Q: What does PBEsol give for a (110) slab of tetragonal RbInS2 (space group I-42d, No. 122) (film thickness 5.2 Å)?
A: The surface energy σ is 0.2 J/m^2.